Task: estimate the MACE-MPA-0 (machine-learned potential) result for AgCu8 (I4/mmm).
Answer: bulk modulus B 125 GPa

Q: What does SevenNet-0 (machine-learned potential) give for SrCaSi (P42/mmc)?
A: The bulk modulus B is 33 GPa.

Q: What does HSE06 hybrid DFT give for Li3WO3F3 (R3)?
A: The bulk modulus B is 64 GPa.

Task: estimate the DFT (PBEsol) result for ScTaN2O (Ima2).
Answer: bulk modulus B 230 GPa

Q: What does PET-MAD-S 1.6 (machine-learned potential) give for BaLa2ZnSe5 (I4/mcm)?
A: The bulk modulus B is 51 GPa.

Task: estimate the SevenNet-l3i5 (machine-learned potential) result for Sr2ZnS2F2 (P-4m2).
Answer: bulk modulus B 60 GPa

Task: estimate the PET-OMat-S (machine-learned potential) result for Nb2Rh (I4/mcm).
Answer: bulk modulus B 193 GPa

Q: What does PET-OMat-S (machine-learned potential) give for In3GaAlP5 (Cm)?
A: The bulk modulus B is 66 GPa.

Q: What does vdW-DF give for Mg3SnTe4 (P4/mmm)?
A: The bulk modulus B is 41 GPa.

Task: estimate the DFT (PBEsol) result for Ti3Ru4Ta (Pmmm).
Answer: bulk modulus B 244 GPa

Task: estimate the DFT (PBEsol) result for NaSnAlF6 (P1).
Answer: bulk modulus B 21 GPa

Q: What does PET-OMAD-S (machine-learned potential) give for Ta2Pd (P4/nmm)?
A: The bulk modulus B is 195 GPa.

Task: estimate the DFT (PBEsol) result for ZrZnIn2 (P4/mmm).
Answer: bulk modulus B 96 GPa

Q: What does PET-OMat-S (machine-learned potential) give for CrAgTe4 (P2/m) (remark: not the ground state)?
A: The bulk modulus B is 25 GPa.

Q: What does SevenNet-0 (machine-learned potential) give for CsNaZnO2 (C2/c)?
A: The bulk modulus B is 50 GPa.

Q: What does HSE06 hybrid DFT give for Zr2PtAl3 (Cmmm)?
A: The bulk modulus B is 131 GPa.

Task: estimate the DFT (PBEsol) result for CaCu2Si (R-3m).
Answer: bulk modulus B 74 GPa

Q: What does r2SCAN+rVV10 give for SnPt2Se6 (C2/m)?
A: The bulk modulus B is 42 GPa.

Q: What does HSE06+D3(BJ) give for As2OSe2 (P21)?
A: The bulk modulus B is 24 GPa.

Task: estimate the DFT (PBEsol) result for NbIr3 (R-3m).
Answer: bulk modulus B 349 GPa

Q: What does HSE06 hybrid DFT give for NbGe2 (Fddd)?
A: The bulk modulus B is 155 GPa.

Task: estimate the SevenNet-0 (machine-learned potential) result for Mg2InSbN4 (Pmn21).
Answer: bulk modulus B 119 GPa

Task: estimate the DFT (PBEsol) result for Ca6TiO8 (Fm-3m).
Answer: bulk modulus B 114 GPa

Q: What does HSE06 hybrid DFT give for WS2O (P6/mmm)?
A: The bulk modulus B is 111 GPa.